HSE06 gives a hydrogen interstitial in BiB₂O₄F in P3₂, trigonal (remark: further charges may be stable) a transition level (+/−) above E_v of 4.10 eV and a transition level (+/−) below E_c of 1.85 eV.